Calculated properties

Gd2H2BrCl3 (P3m1) by HSE06 → calculated E_g^dir 5.10 eV
BaSr4Mg (P4/mmm) by r2SCAN → Sr–Mg nearest-neighbor distance 3.64 Å, nearest-neighbour Sr–Sr distance 4.12 Å, nearest-neighbour Ba–Ba distance 4.24 Å